NiSi(001) (Pnma)/CaGa4O7(110) (C2/c) stack by r2SCAN+rVV10 (remark: this method failed a lab check: work of separation) => work of separation 1.96 J/m²
WSi2(001) (I4/mmm)/LaCuO2(01-12) (R-3m) stack by r2SCAN+rVV10 => shortest distance across 1.64 Å, interface dipole 1.98 eV
LuIr2(111) (Fd-3m)/Na2S(111) (Fm-3m) stack by r2SCAN+rVV10 => shortest distance across 2.67 Å, interface dipole 0.990 eV
BiAlO3/LaAlO3 heterostructure, strained to NdGaO3 (001) by a dielectric-dependent hybrid + SOC => hole barrier from the first layer into the second 0.524 eV, calculated first layer's gap 2.88 eV, calculated second layer's gap 5.44 eV
a-HfO2 with a Bi3Sr overlayer by r2SCAN with HSE06 band edges (remark: a learned potential made the glass; doubtful) => hole barrier 4.32 eV
La2O (Fd-3m) by r2SCAN => net moment 0.40 μB per atom
MgH2(110) (P42/mnm) on BaSnO3(110) (Pm-3m), fit 2 by r2SCAN+rVV10 with HSE06 band edges => valence offset (film less substrate) 0.429 eV, conduction offset (film less substrate) 2.72 eV
InMoZr2 (P4/mmm) by r2SCAN+rVV10 with HSE06's edges => Schottky barrier for electrons against GaN(10−10) by r2SCAN+rVV10 with HSE06's edges 1.09 eV, Schottky barrier for holes against GaN(10−10) by r2SCAN+rVV10 with HSE06's edges 2.16 eV
Ir(111)/1L-ZrS2 junction by r2SCAN+rVV10 with HSE06 band edges (remark: the sheet didn't stay whole; this method failed a lab check: a barrier's change between two contacts, against spectra) => electron barrier 0.756 eV, hole barrier 1.23 eV
RbPrSe2(0001) (R-3m)/Sb2Te3(0001) (R-3m) stack by r2SCAN+rVV10 => work of separation 0.268 J/m², shortest distance across 3.83 Å, interface dipole -2.24 eV
BaSrTi2O6(110) (I4mm) [perovskite (100)]/AlP(100) (F-43m) stack, fit 2 by r2SCAN+rVV10 => work of separation 1.84 J/m², shortest distance across 1.75 Å, interface dipole -0.550 eV
C(0001) (P63/mmc)/MgV2O6(001) (C2/m) stack by r2SCAN+rVV10 => shortest distance across 3.09 Å, interface dipole -0.323 eV
P4/mmm Sr2Nb5O9(001) on P212121 KAs(001) by r2SCAN+rVV10 (remark: this method failed a lab check: work of separation) => work of separation 0.730 J/m²
monolayer α-In2Se3 (tetrahedral In down) on Tl(0001) by r2SCAN+rVV10 with HSE06 band edges (remark: this method failed a lab check: a barrier's change between two contacts, against spectra) => electron barrier 0.0426 eV, hole barrier 1.50 eV
SrO2(001) (I4/mmm)/ScNbO4(010) (P2/c) stack by r2SCAN+rVV10 => work of separation 1.01 J/m², shortest distance across 2.38 Å, interface dipole -0.860 eV
ZrSiO4(100) (I41/amd) on BAs(111)A (F-43m), fit 2 by r2SCAN+rVV10 with HSE06 band edges => valence offset (film less substrate) -4.38 eV, conduction offset (film less substrate) 0.358 eV
HfSi2(010) (Cmcm)/TiN(100) (Fm-3m) stack, fit 2 by r2SCAN+rVV10 => work of separation 2.15 J/m², shortest distance across 1.88 Å, contact potential 0.866 eV
bilayer with SrFI on top of BiClTe by r2SCAN+rVV10 with HSE06 band edges => electron barrier from the lower sheet into the upper 2.62 eV
Cu2O(110) (Pn-3m) covered by Co2Al9(001) (P21/c), fit 3 by r2SCAN+rVV10 with HSE06 band edges (remark: this method failed a lab check: a barrier's change between two metals on one substrate) => electron barrier 0.700 eV, hole barrier 1.25 eV
R3m MoS2(0001) on Fdd2 PdF4(110), fit 2 by r2SCAN+rVV10 => work of separation 0.470 J/m², shortest distance across 2.71 Å, interface dipole -3.18 eV
Dy2O2Te(103) (I4/mmm)/Ge(110) (Fd-3m) stack by r2SCAN+rVV10 => work of separation 1.01 J/m², shortest distance across 1.98 Å, interface dipole -1.27 eV
LaZn5(0001) (P6/mmm)/LaAlO3(0001) (R-3c) stack by r2SCAN+rVV10 (remark: this method failed a lab check: work of separation) => work of separation 1.19 J/m²
Sr3P4(010) (Fdd2) covered by Mo(111) (Im-3m) by r2SCAN+rVV10 with HSE06 band edges (remark: this method failed a lab check: a barrier's change between two metals on one substrate) => electron barrier 0.412 eV, hole barrier 1.09 eV
MoTe2(0001) (P63/mmc)/CaZn2P2(0001) (P-3m1) stack by r2SCAN+rVV10 => work of separation 0.382 J/m², shortest distance across 3.23 Å, interface dipole -0.353 eV